First-principles data

rhombohedral Be3 Hg2 S4 Se1 (R3m); WC; average volume per atom: 18.8 Å³ per atom
monoclinic Cd3 Pt3 Sb1 Sn1 (Pm), under biaxial strain of -2% in the (100) plane; DFT (PBE); average volume per atom: 21.0 Å³ per atom